{"formula": "Al1 As5 Ga2 In2", "sg": "R3m", "xc": "PET-MAD-S 1.6 (machine-learned potential)", "wavenumber of the lowest-lying optical phonon at the Brillouin zone centre (negative if imaginary) [cm^-1]": 36.97}
{"formula": "ordered AlSe0.5S0.5", "sg": "R3m", "case": "ultrathin sheet, 2L", "xc": "HSE03", "calculated band-gap energy [eV]": 2.28}
{"formula": "Ga1 In2 Sb3 (100) surface", "sg": "I-4m2", "case": "t_film = 4.5 Å", "xc": "LDA", "conduction band minimum below the vacuum level [eV]": 4.04}
{"formula": "Ge1 Mg2 N4 Si1", "sg": "P2_1", "case": "neutral Mg vacancy (V_Mg) (site 2 of 2), periodic cell with 32 atoms", "xc": "PBEsol", "total spin moment ms of the cell [Bohr magnetons]": 2, "largest local magnetic moment (spin contribution) [Bohr magnetons]": 0.259}
{"formula": "HP3-silicon disulfide (110) surface", "case": "t_film = 7.6 Å", "xc": "PBE+D3", "ionization potential (IP) [eV]": 6.75}
{"formula": "cotunnite-type calcium hydride (010) surface", "case": "t_film = 5.3 Å", "xc": "PBEsol", "ionization potential (IP) [eV]": 4.31}
{"formula": "Ge2 Pd2 Sr1", "sg": "I4/mmm", "xc": "SCAN", "DOS within ~0.4 eV of EF [states/eV per atom]": 0.507}
{"formula": "C1 Mn7 N1 V1", "sg": "P4/mmm", "xc": "LDA", "remark": "doubtful", "ΔEf [eV/atom]": -0.17}
{"formula": "ZnAg3", "sg": "Imm2", "xc": "PBEsol", "volume [Å3/atom]": 16.0}
{"formula": "Hf1 Pt1 Si1 (010) surface", "sg": "Pnma", "case": "t_film = 3.9 Å", "xc": "PET-OMat-S (machine-learned potential)", "surface energy per unit area [J m-2]": 2.00}
{"formula": "ordered CdS0.75Te0.25 (11-20) surface", "sg": "R-3m", "case": "t_film = 9.7 Å", "xc": "MACE-MPA-0 (machine-learned potential)", "surface energy per unit area [J m-2]": 0.38}
{"formula": "Nb1 S4 W1", "sg": "Pmma", "case": "ultrathin sheet, thickness 1 layer", "xc": "SevenNet-0 (machine-learned potential)", "remark": "doubtful: it includes the strain energy of another functional's geometry", "ΔEf [eV/atom]": -0.94}